Formula & Symmetry & Case & Method & Remark & Classical migration barrier in the [010] direction (no zero-point correction) [eV] & ZPE-corrected migration barrier in the [010] direction (ZPE from r2SCAN) [eV] \\
\hline
MoN & Pnma & Ar migration by the interstitial mechanism, at rest Ar takes a site of N and pushes that atom out & PBEsol on rescaled r2SCAN geometries & not checked against measurements; the small cell strains the interstitial, raising its energy; the barrier along one axis is at rougher settings; one hop wasn't confirmed by a DFT saddle, so a barrier may be higher & 2.61 & 2.61 \\